{"compound": "Al₂SeS", "space_group": "P6̄m2, #187", "method": "PBE+D3(BJ)", "mean atomic volume [Å^3/atom]": 22.9}
{"compound": "bcc indium metal", "method": "AM05", "mean density of states in a window of roughly ±0.2 eV centred on EF [states/eV per atom]": 0.448, "avg. Fermi velocity vF [10⁵ m/s]": 15.31, "elastic stiffness c11 [GPa]": 41.82, "elastic stiffness c12 [GPa]": 43.17, "elastic stiffness c44 [GPa]": 12.32}
{"compound": "CoNi₃Ge₂Si₂", "space_group": "Pm, #6", "method": "SevenNet-l3i5 (machine-learned potential)", "lowest zone-center optical phonon frequency (negative if imaginary) [1/cm]": 121.1}
{"compound": "CdZnSeTe", "space_group": "P3m1, #156", "system": "uniaxial strain ε = -0.8% along [112̄0]", "method": "Stillinger-Weber (force field)", "lowest zone-center optical phonon frequency (negative if imaginary) [1/cm]": 68.82}